Computed values

diamond cubic Si in Fd-3m, No. 227, pair made of an interstitial C atom and an interstitial C atom (C_i–C_i), charge -1, spin 1/2, about Cs symmetry, nucleus: Si with 4 Si at 2.32 to 2.36 Å, 5.12 Å from the atom with the most spin, mean of 2 alike by HSE06 hybrid DFT → net spin on the atom (in its Voronoi cell) 0.016 electrons, net s spin on the atom (in its PAW sphere) 0.002 electrons, net p spin on the atom (in its PAW sphere) 0.005 electrons